Computed values

1. 4H-SiC (P63mc), Cl on C's site next to Ti on Si's site, 4H polytype, charge +1, spin 1, on the quasi-cubic site of C and the quasi-cubic site of Si, about Cs symmetry, nucleus: C with 4 Si at 1.86 to 1.89 Å, 6.72 Å from the atom with the most spin, mean of 2 alike: HSE06 (remark: the ground state is unsure) ¹³C hyperfine tensor eigenvalue with the smallest absolute value 17.3 MHz, A(¹³C) principal value (second largest in magnitude) 17.4 MHz, ¹³C hyperfine tensor eigenvalue with the largest absolute value 19.3 MHz, core-polarization correction to the ¹³C Fermi-contact hyperfine coupling -0.18 MHz